Computed values

## Ba4Ti3O10 [Fmm2]
r²SCAN+rVV10 with PBEsol's Born charges and ε∞ results
remark: this method missed its lab check; functionals disagree over twofold along one direction; the cell is polar, so this may be a frozen ferroelectric's response
static k value (at 0 K): 45.2

## Ba5Sn4O13 [I4/mmm]
GGA-PBEsol results
remark: its symmetry isn't settled
static k value (at 0 K): 20.8